1. K2H4PN [Pm], rubidium incorporated on the potassium sublattice (14-fold site), 1/8 substitution: GGA-PBE lattice parameter a 5.773 Å, cell length b 4.350 Å, lattice constant c 6.184 Å, doped-site bond distance d_avg, averaged over the 14 nearest neighbours 3.408 Å, volumetric strain based on volume per atom 1.956 %
2. ZrSiO4 [I41/amd], (110) surface, 9.3 Å film: HSE06@PBE theoretical lowest direct bandgap 6.531 eV